Crystal  Space group  System  Functional  Result
indium aluminum carbide (InAl2C)  P63/mmc, #194  (10-10)-oriented surface, film 5.4 angstroms in thickness  PBEsol  mean distance to the nearest neighbour 2.177 Å; distance between the film's outermost nuclei 6.686 Å; shortest distance between two atoms 2.005 Å
Cu1 S1 Sb1  Pnma, #62  (0 1 0)-oriented surface, film 7.9 angstroms in thickness  r2SCAN  mean distance to the nearest neighbour 2.306 Å; distance between the film's outermost nuclei 6.644 Å; shortest distance between two atoms 2.205 Å
As1 F5 Fr2 O1  I4mm, #107  (1 0 0)-oriented surface, film 6.4 angstroms in thickness  HSE06  mean distance to the nearest neighbour 2.058 Å; distance between the film's outermost nuclei 5.247 Å; shortest distance between two atoms 1.656 Å
ScNiCu  I4mm  (110) surface, 11.3 Å film  r2SCAN  mean distance to the nearest neighbour 2.490 Å; distance between the film's outermost nuclei 9.362 Å; shortest distance between two atoms 2.392 Å
Zr-Cr-Zn compound Zr4CrZn3  P4/mmm, #123  (1 1 0)-oriented surface, film 9.3 angstroms in thickness  PBEsol  mean distance to the nearest neighbour 2.749 Å; distance between the film's outermost nuclei 7.107 Å; shortest distance between two atoms 2.647 Å
Cu-In-Sn compound CuIn2Sn2  C2/c, #15  (0 1 0)-oriented surface, film 11.5 angstroms in thickness  PBEsol  mean distance to the nearest neighbour 2.715 Å; distance between the film's outermost nuclei 8.796 Å; shortest distance between two atoms 2.653 Å
W-Ir-Rh compound WIrRh  P21/m, #11  (0 1 0)-oriented surface, film 8.7 angstroms in thickness  r2SCAN  mean distance to the nearest neighbour 2.608 Å; distance between the film's outermost nuclei 6.482 Å; shortest distance between two atoms 2.590 Å
La-Sc-Al compound LaSc2Al3  P4/mmm, #123  (1 1 0)-oriented surface, film 9.8 angstroms in thickness  r2SCAN  mean distance to the nearest neighbour 2.966 Å; distance between the film's outermost nuclei 7.998 Å; shortest distance between two atoms 2.894 Å
copper zirconium sulfide (Cu4ZrS4)  I-42m, #121  (0 0 1)-oriented surface, film 10.7 angstroms in thickness  HSE06  mean distance to the nearest neighbour 2.331 Å; distance between the film's outermost nuclei 8.152 Å; shortest distance between two atoms 2.264 Å
YIr2O6  -  (11-20) film, about 10 Å thick (on the ordered crystal's own axes), with N for the outermost O  PBEsol  mean distance to the nearest neighbour 1.927 Å; height between the outermost atoms 9.729 Å; distance from a replaced site to the nearest atom of the rest of the film 1.695 Å
barium palladium germanide (Ba3Pd2Ge4)  -  thin (110)-oriented layer, ca. 8 Å thick, in the ordered crystal's own setting, outermost Pd sites occupied by Pt  PBEsol  mean distance to the nearest neighbour 2.674 Å; height between the outermost atoms 6.674 Å; distance from a replaced site to the nearest atom of the rest of the film 2.416 Å
Na-Li-Ca-Bi compound Na2Li2CaBi2  R-3m, #166  (11-20)-oriented surface, film 4.9 angstroms in thickness  HSE06  mean distance to the nearest neighbour 2.942 Å; distance between the film's outermost nuclei 2.850 Å; shortest distance between two atoms 2.818 Å
Zr-Au-Zn compound ZrAuZn2  -  thin (110)-oriented layer, t ≈ 9 Å, outermost Zn atoms replaced with Ag  PBEsol  mean distance to the nearest neighbour 2.728 Å; height between the outermost atoms 8.253 Å; distance from a replaced site to the nearest atom of the rest of the film 2.895 Å
Y-Ga compound YGa6  P4/nbm, #125  (1 0 1)-oriented surface, film 9.2 angstroms in thickness  PBEsol  mean distance to the nearest neighbour 2.592 Å; distance between the film's outermost nuclei 8.696 Å; shortest distance between two atoms 2.467 Å
zinc indium tin antimonide (ZnIn2SnSb4)  I-42m, #121  (1 0 0)-oriented surface, film 16.0 angstroms in thickness  r2SCAN  mean distance to the nearest neighbour 2.743 Å; distance between the film's outermost nuclei 16.36 Å; shortest distance between two atoms 2.662 Å
niobium copper telluride (NbCuTe2)  P21/m, #11  (0 1 0)-oriented surface, film 7.5 angstroms in thickness  r2SCAN  mean distance to the nearest neighbour 2.571 Å; distance between the film's outermost nuclei 6.973 Å; shortest distance between two atoms 2.449 Å
Pt-Cu-Al compound PtCu2Al2  P3m1, #156  (11-20)-oriented surface, film 6.1 angstroms in thickness  r2SCAN  mean distance to the nearest neighbour 2.462 Å; distance between the film's outermost nuclei 4.257 Å; shortest distance between two atoms 2.425 Å
Cu-Ga-Al compound Cu5GaAl2  I4/mmm, #139  (1 0 0)-oriented surface, film 8.4 angstroms in thickness  r2SCAN  mean distance to the nearest neighbour 2.491 Å; distance between the film's outermost nuclei 6.494 Å; shortest distance between two atoms 2.455 Å
sodium thallium chromium chloride (NaTl2CrCl6)  P-3m1, #164  (10-10)-oriented surface, film 6.0 angstroms in thickness  HSE06  mean distance to the nearest neighbour 2.568 Å; distance between the film's outermost nuclei 3.791 Å; shortest distance between two atoms 2.346 Å
Ga4P3Sb  Cm  (010) surface, 5.9 Å film  HSE06  mean distance to the nearest neighbour 2.382 Å; distance between the film's outermost nuclei 4.851 Å; shortest distance between two atoms 2.313 Å
Ag5Cu3  C2/m  (100) surface, 13.5 Å film  r2SCAN  mean distance to the nearest neighbour 2.620 Å; distance between the film's outermost nuclei 13.26 Å; shortest distance between two atoms 2.447 Å
La-Ru-In compound LaRuIn  P-62m, #189  (10-10)-oriented surface, film 6.4 angstroms in thickness  r2SCAN  mean distance to the nearest neighbour 2.592 Å; distance between the film's outermost nuclei 5.181 Å; shortest distance between two atoms 2.328 Å
Ag1 Bi2 Cl1 Se3  P21/m, #11  (0 1 0)-oriented surface, film 6.1 angstroms in thickness  PBEsol  mean distance to the nearest neighbour 2.662 Å; distance between the film's outermost nuclei 6.324 Å; shortest distance between two atoms 2.599 Å
titanium gallium oxide (Ti6Ga2O)  Fm-3m, #225  (1 1 1)-oriented surface, film 9.3 angstroms in thickness  r2SCAN  mean distance to the nearest neighbour 2.245 Å; distance between the film's outermost nuclei 7.275 Å; shortest distance between two atoms 2.057 Å
niobium platinum silicide (NbPtSi)  Pnma, #62  (1 1 0)-oriented surface, film 8.2 angstroms in thickness  r2SCAN  mean distance to the nearest neighbour 2.461 Å; distance between the film's outermost nuclei 7.420 Å; shortest distance between two atoms 2.332 Å
scandium tantalum sulfide (ScTaS4)  P2/m, #10  two-dimensional (2D) nanosheet, 1-layer-thick film  HSE06+D3  mean distance to the nearest neighbour 2.452 Å; height between the outermost atoms 2.863 Å; lattice constant a 3.537 Å; lattice constant b 6.205 Å
Sc5HfZn6  -  (010) film, about 14 Å thick ({110} on the underlying cubic axes), with Y for the outermost Sc  PBEsol  mean distance to the nearest neighbour 2.825 Å; height between the outermost atoms 12.48 Å; distance from a replaced site to the nearest atom of the rest of the film 2.872 Å
Hf-Pt-Ni-Zn compound HfPtNiZn  I-4m2, #119  (1 0 0)-oriented surface, film 4.0 angstroms in thickness  r2SCAN  mean distance to the nearest neighbour 2.601 Å; distance between the film's outermost nuclei 2.232 Å; shortest distance between two atoms 2.583 Å
lutetium gold silicide (LuAuSi)  P-6m2, #187  (11-20)-oriented surface, film 8.5 angstroms in thickness  r2SCAN  mean distance to the nearest neighbour 2.611 Å; distance between the film's outermost nuclei 6.498 Å; shortest distance between two atoms 2.463 Å
ZrV3C4  R-3m  (11-20) surface, 4.5 Å film  r2SCAN  mean distance to the nearest neighbour 2.039 Å; distance between the film's outermost nuclei 3.164 Å; shortest distance between two atoms 1.947 Å
AuNi3Sn3  Cm  (010) surface, 6.0 Å film  r2SCAN  mean distance to the nearest neighbour 2.531 Å; distance between the film's outermost nuclei 4.288 Å; shortest distance between two atoms 2.495 Å
Rh2B  Pnma  (010) surface, 5.7 Å film  r2SCAN  mean distance to the nearest neighbour 2.067 Å; distance between the film's outermost nuclei 4.183 Å; shortest distance between two atoms 2.043 Å